According to r²SCAN, BaC2(31-1) surface in C2/c, no. 15 (BaC2 termination above BaC2) has a surface energy of 0.63 J/m². At the r²SCAN level, a self-trapped hole in Ca2Al2O5 in Fmmm shows a trapping energy of 0.36 eV, a level above valence band of 1.29 eV, a distortion energy of 0.93 eV and a hopping barrier of 0.12 eV. According to r²SCAN, PdCu3N(100) surface in Pm-3m, no. 221 (PdCu termination above Cu2N) has a work function of 4.85 eV. According to r2SCAN+rVV10, Li2PdBr6 in P-31m, no. 162 has a theoretical band gap of 1.28 eV. According to DD-RSH-CAM, the Vac_Se defect in SrCuSbOSe2 in P2_1/m, no. 11 (site 2e at 0.12 0.25 0.86) (remark: further charges may be stable) has a transition level above valence band (+2/0) of 1.09 eV and a transition level below conduction band (+2/0) of 1.02 eV. According to r2SCAN with HSE06 band edges, the Sb_Te defect in AgAsTeO6 in P-31c, no. 163 (in equilibrium with the phases into which the crystal would decompose) (remark: further charges may be stable) has a formation energy with Fermi level in mid gap of 0.74 eV. At the r²SCAN level, Sr6Rh5O15(10-11) surface in R32, no. 155 (half a plane of O termination above Sr, from the bulk band edges) shows an ionization energy of 3.66 eV. According to HSE, HfZrO4(010) surface in P2_1/c, no. 14 (2 O termination above HfZr, from the bulk band edges) has an electron affinity of 3.24 eV. According to HSE, interstitial H in Ge3SiO8 in P3221 (remark: further charges may be stable) has a transition level above valence band (+1/-1) of 4.86 eV and a transition level below conduction band (+1/-1) of 1.08 eV. At the r²SCAN level, ScCoSi(100) surface in Pnma, no. 62 (Sc termination above Co) shows a moment within spheres of topmost atoms (Co) of 0.07 μB. According to r2SCAN with HSE06 band edges, the N_i defect in chalcopyrite BeGeN2 has a zero phonon line (electron capture at charge +1) of 2.32 eV, a relaxation energy (electron capture at charge +1) of 1.03 eV, an emission peak if radiative (electron capture at charge +1) of 1.29 eV and an emission width at 300 K (electron capture at charge +1) of 0.70 eV. At the r2SCAN+rVV10 with HSE06 band edges level, the La_Ba defect in CaAl2Si2-type BaMg2As2 (in the growth that favours it most) shows a formation energy with Fermi level in mid gap of -0.43 eV. According to r²SCAN, Ca3Au4(14-50) surface in R-3, no. 148 (Au termination above Ca) has a tensile surface stress averaged over directions of 0.7 N/m. At the r2SCAN+rVV10 with HSE06 band edges level, the Vac_S defect in Nb2PS10 in P2_12_12, no. 18 (site 4c at 0.17 0.11 0.6, in the growth that favours it most) (remark: From another starting structure this defect rearranged the whole cell, so a lower form exists, its energies are upper limits, and its levels may be wrong) shows a formation energy with Fermi level at valence band top (charge 0) of 0.81 eV, a formation energy with Fermi level at valence band top (charge -1) of 2.95 eV and a formation energy with Fermi level at valence band top (charge -2) of 5.33 eV. At the HSE level, the Va_V defect in brannerite-type ZnV2O6 (remark: further charges may be stable) shows a transition level above valence band (+1/0) of 1.53 eV, a transition level below conduction band (+1/0) of 2.45 eV, a transition level above valence band (0/-1) of 1.61 eV, a transition level below conduction band (0/-1) of 2.37 eV, a transition level above valence band (-1/-5) of 2.69 eV and a transition level below conduction band (-1/-5) of 1.29 eV. According to HSE, a Ge_C-Sn_C pair in cubic diamond (C) (remark: Ge_C–Sn_C(+2) may not be converged) has a binding energy (positive if they attract) (Fermi level at the valence band's top) of -1.77 eV. At the r²SCAN level, BiGaTeO6(10-10) surface in P312, no. 149 (Ga termination above 2 O, from the bulk band edges) shows an ionization energy of 6.69 eV. At the r²SCAN level, Pd3(AsO4)2(001) surface in P-1, no. 2 (O termination above PdO) shows an outer atoms move out from slab middle (O) of 0.07 Å. According to r²SCAN, S on O's site next to interstitial N in monoclinic HfO2 in P21/c (remark: S_O–N_i(+5) can rearrange into a lower defect; S_O–N_i(+5) may not be converged; S_O–N_i can rearrange into a lower defect; N_i can rearrange into a lower defect; a level of S_O–N_i may be missing) has a binding energy (positive if they attract) (S_O(+2) + N_i(+3) → S_O–N_i(+5)) of 0.13 eV. At the r²SCAN level, Tb3MnB7(100) surface in Cmcm, no. 63 (Tb3MnB7 termination above Tb3MnB7) shows a surface energy of 2.22 J/m². At the r2SCAN+rVV10 level, BaCu2GeSe4 in P3_121, no. 152 shows a nearest neighbours (Ge–Se) of 2.38 Å, a nearest neighbours (Cu–Se) of 2.42 Å and a nearest neighbours (Ba–Se) of 3.30 Å. At the HSE level, an As_Ge-Vac_Ge pair in diamond-cubic Ge (remark: shallow levels aren't counted) shows a highest stable charge of 0 e and a lowest stable charge of -3 e. According to r²SCAN, the Vac_Se[0] defect in Ca2P2Se6 in P2_1/c, no. 14 (site 4e at 0.27 0.7 0.95, Se-rich) has a unrelaxed formation energy of 1.55 eV and a change of net moment of 0.0 μB. According to r2SCAN+rVV10 with HSE06 band edges, S on Mo's site in WMoS4 in Amm2 (in the growth that favours it most) has a formation energy with Fermi level at valence band top (charge +1) of 3.51 eV, a formation energy with Fermi level at valence band top (charge 0) of 3.45 eV, a formation energy with Fermi level at valence band top (charge -1) of 4.26 eV and a formation energy with Fermi level at valence band top (charge -2) of 5.63 eV. According to r2SCAN+U, the (010) surface of olivine FePO4 in Pnma (ending in O over FePO2) has a filled surface states above valence top of 0.17 eV and a tensile surface stress averaged over directions of -0.5 N/m. According to HSE, the O_i defect in Ti2SnO6 in P-31m, no. 162 has a transition level above valence band (+3/+2) of 0.36 eV, a transition level below conduction band (+3/+2) of 3.11 eV, a transition level above valence band (+2/0) of 1.45 eV, a transition level below conduction band (+2/0) of 2.03 eV, a transition level above valence band (0/-2) of 2.80 eV and a transition level below conduction band (0/-2) of 0.68 eV. According to r2SCAN with HSE06 band edges, the In_i defect in BaIn2O4 in P2_1/m, no. 11 (remark: further charges may be stable) has a transition level above valence band (+3/+1) of 1.96 eV and a transition level below conduction band (+3/+1) of 1.74 eV. At the r²SCAN level, the Vac_Ag[0] defect in Ag2ZnSiO4 in I-4, no. 82 (site 2c at 0 0.5 0.25, Ag-rich) shows a formation energy of 0.99 eV. According to HSE, the Vac_Al defect in GaAlTe2 in P-6m2, no. 187 has a transition level above valence band (0/-1) of 0.05 eV and a transition level below conduction band (0/-1) of 1.14 eV. At the HSE level, the Mg_Sc defect in ScGa7N8 in Cm, no. 8 (remark: further charges may be stable) shows a transition level above valence band (0/-1) of 0.50 eV and a transition level below conduction band (0/-1) of 2.89 eV. According to r²SCAN, LaGaTiO5(110) surface in C2/c, no. 15 (O termination above LaGaO) has an outer atoms move out from slab middle (O) of -0.50 Å. At the r2SCAN with HSE06 band edges level, the Vac_Zr defect in Ag2Zr(SeO3)2F2 in Cmce, no. 64 (remark: further charges may be stable) shows a unpaired electrons (charge -2) of 0.00, a unpaired electrons (charge -3) of 1 and a unpaired electrons (charge -4) of 0.00.